| Crystal | Symmetry | Theory | Bare intraband plasma frequency ħω_p [eV] | Smallest principal value of unscreened ħω_p [eV] | Lowest plasmon energy [eV] | Plasmonic figure of merit −ε′/ε″ at 633 nm | Absorptance averaged over the solar spectrum in the opaque limit [%] | Luminous transmittance T_lum for a 10 nm thin film [%] |
|---|---|---|---|---|---|---|---|---|
| LaPd5As2 | Immm | r2SCAN meta-GGA | 3.02 | 2.86 | 13.90 | 0.02 | 46 | 32 |